{"formula": "CsInBr3", "sg": "R-3", "case": "(10-10) surface, 9.4 Å film", "xc": "GGA-PBEsol", "mean nearest-neighbor separation [Å]": 2.845, "distance between the top and bottom atomic planes of the slab [Å]": 8.491, "minimum interatomic distance [Å]": 2.575}
{"formula": "intermetallic PtCd4", "sg": "I4/m, #87", "xc": "HSE", "atomic volume [Å³ per atom]": 19}
{"formula": "barium nickel tin germanide BaNiSnGe2", "sg": "I4mm, #107", "case": "(100) surface, 9.1 Å film", "xc": "r²SCAN", "remark": "doubtful", "mean density of states in a window of roughly ±0.2 eV centred on EF [states/eV per atom]": 0.411}
{"formula": "Ca4 Ir4 La1 Y3 Zn4", "sg": "C2, #5", "xc": "r²SCAN", "atomic volume [Å³ per atom]": 23}
{"formula": "Cd3 Mg1 S3 Se1", "sg": "Pm, #6", "case": "I_S (site 3 of 3), 1 in 12", "xc": "TM", "remark": "doubtful: it includes the strain energy of another functional's geometry", "substitutional energy [eV]": 1.5}
{"formula": "Mg2Cd2S3Se", "sg": "R3m", "case": "neutral Se vacancy, 32-atom cell, from the pure elements", "xc": "GGA-PBEsol", "energy of formation [eV]": 2.6}
{"formula": "CrAl4", "sg": "I4/m", "case": "(001) surface, 10.3 Å film", "xc": "GGA-PBEsol", "remark": "doubtful", "mean density of states in a window of roughly ±0.2 eV centred on EF [states/eV per atom]": 0.607, "spin polarisation in the vicinity of the Fermi level [%]": 8.05, "largest on-site spin moment [μ_B]": 2.750}
{"formula": "In3 La1 Mg3 Y2 Zn6", "sg": "C2, #5", "xc": "vdW-DF-cx", "mean density of states in a window of roughly ±0.4 eV centred on EF [states/eV per atom]": 0.500}
{"formula": "barium yttrium platinum phosphide BaYPt2P2", "sg": "P-3m1, #164", "case": "neutral P_i, 24-atom cell", "xc": "mBEEF", "mean density of states in a window of roughly ±0.4 eV centred on EF [states/eV per atom]": 0.345}
{"formula": "Ba1 Cd3 Pb2 Sr2 Te8", "sg": "C2/m, #12", "xc": "r²SCAN", "atomic volume [Å³ per atom]": 34}
{"formula": "ordered IrIn0.2Ga0.8", "sg": "P4/mmm, #123", "xc": "BEEF-vdW", "calculated energy gap [eV]": 0.0}
{"formula": "Hf5MnRh4", "sg": "P4/mmm", "case": "(110) surface, 6.8 Å film", "xc": "HSE", "remark": "doubtful", "mean density of states in a window of roughly ±0.2 eV centred on EF [states/eV per atom]": 0.469, "spin polarisation in the vicinity of the Fermi level [%]": -8.39}
{"formula": "intermetallic Hf2PdCu2", "sg": "P4/mbm, #127", "case": "(100) surface, 13.6 Å film", "xc": "GGA-PBEsol", "E_vac − EF [eV]": 3.8}
{"formula": "YF3", "sg": "P-3c1", "case": "(0001) surface, 10.4 Å film", "xc": "LDA", "remark": "doubtful: it includes the strain energy of another functional's geometry", "E_surf [J/m²]": 0.8}
{"formula": "intermetallic Ti3MoNi2", "sg": "P4/mmm, #123", "case": "neutral Ti_Ni, 24-atom cell", "xc": "GGA-PBEsol", "mean density of states in a window of roughly ±0.4 eV centred on EF [states/eV per atom]": 1.115}
{"formula": "MgTi2Pt2", "sg": "P4/mbm", "case": "(100) surface, 7.5 Å film", "xc": "r²SCAN", "mean nearest-neighbor separation [Å]": 2.608, "distance between the top and bottom atomic planes of the slab [Å]": 5.781, "minimum interatomic distance [Å]": 2.564}
{"formula": "mercuric sulfide", "sg": "P4_2/mnm, #136", "case": "(101) surface, 14.4 Å film", "xc": "r2SCAN-L", "conduction band minimum below the vacuum level [eV]": 3.7}
{"formula": "Bi2 Pb2 Po2 S3", "sg": "P-3m1, #164", "case": "neutral H_i, 36-atom cell", "xc": "vdW-DF-C09", "remark": "doubtful: the moment doesn't fit the electron count, so bands are partly filled on this k-mesh", "net spin magnetisation per cell [μ_B]": 0.794, "largest on-site spin moment [μ_B]": 0.419}
{"formula": "tungsten vanadium oxide WV2O6", "sg": "P4_2/mnm, #136", "case": "(100) surface, 7.0 Å film", "xc": "HSE", "remark": "doubtful: the run may have ended in a false, metastable or unconverged electronic or spin state", "net magnetization [μ_B/atom]": 0.4}
{"formula": "intermetallic HfPd2Cu", "sg": "Pmmn, #59", "case": "Nb_Hf, 1 in 8", "xc": "HSE", "substitutional energy [eV]": 1.4}
{"formula": "Ga8 N3 P3 Sb2", "sg": "P1, #1", "xc": "r²SCAN", "mean density of states in a window of roughly ±0.4 eV centred on EF [states/eV per atom]": 0.088}
{"formula": "magnesium arsenide MgAs4", "sg": "P2_1/c, #14", "xc": "HSE", "mean As–neighbor distance (2 nearest neighbors) [Å]": 2.418}
{"formula": "BiSb3Se6", "sg": "P21/m", "case": "(100) surface, 11.4 Å film", "xc": "HISS+SOC", "conduction band minimum below the vacuum level [eV]": 4.5}
{"formula": "zirconium titanium tantalum germanide Zr3TiTa2Ge4", "sg": "Amm2, #38", "xc": "GGA-PBEsol", "atomic volume [Å³ per atom]": 17}